Simulation summary

| Compound | Symmetry | Case | Method | Remark | Result |
|---|---|---|---|---|---|
| InAl₂NP₂ | Imm2, #44 | (100) facet, film thickness 9.4 Å | HSE12s | - | computed smallest direct gap 2.118 eV |
| Co₄Ni | Immm, #71 | (010) facet, film thickness 3.5 Å | EAM (force field) | - | surface energy 3.54 J/m2 |
| LiCd₂GaS₄ | I4̄2m, #121 | Cd-site Bi (BiCd), 1/8 substitution | HSE | - | computed widest gap near the Fermi level 2.085 eV; computed gap between filled and empty levels 0.337 eV; net spin moment of the cell 1 μB; largest spin moment on one atom 0.313 μB |
| ZrNb5N6 | R32 | neutral Nb vacancy (site 2 of 2), 48-atom cell | GGA-PBEsol | - | density of states within about 0.4 eV of the Fermi level 0.291 states/eV per atom |
| Mg₂HfZn₃ | - | (101) slab, ~12 Å thick ({310} of the parent cubic lattice) | r2SCAN-L | - | density of states within about 0.2 eV of the Fermi level 0.517 states/eV per atom |
| CaLa2Bi9 | P4/mmm | neutral B interstitial, 24-atom cell, from the pure elements | HSE | doubtful: it includes the strain energy of another functional's geometry | defect formation energy 2.46 eV |
| Ba₂MgAgAl₄ | C2/m, #12 | - | GGA-PBEsol | - | transverse speed of sound in a polycrystal 2.408 km/s; elastic Debye temperature 264.3 K |
| BaAg₅Ga₂ | Immm, #71 | - | GGA-PBEsol | - | density of states within about 0.2 eV of the Fermi level 0.449 states/eV per atom; shear modulus (Hill average) 20.87 GPa; Young's modulus (Hill average) 57.02 GPa; Poisson's ratio (Hill average) 0.366; longitudinal speed of sound in a polycrystal 3.460 km/s; transverse speed of sound in a polycrystal 1.591 km/s |
| Ta₂VO₆ | P3̄1m, #162 | - | HSE12s | - | net moment 0.33 μB/atom |
| InSbSeTe₂ | R3̄m, #166 | isolated sheet, 1 layer thick | SevenNet-l3i5+D3(BJ) (machine-learned potential) | - | cleavage energy 0.41 J/m2 |
| Rh₂Pd₁₃ | P1̄, #2 | - | HISS | - | net moment 0.59 μB/atom |
| Ca₆PdAu₅ | Cmmm, #65 | (010) facet, film thickness 15.1 Å | r2SCAN+SOC | doubtful: it includes the strain energy of another functional's geometry | surface energy 0.72 J/m2 |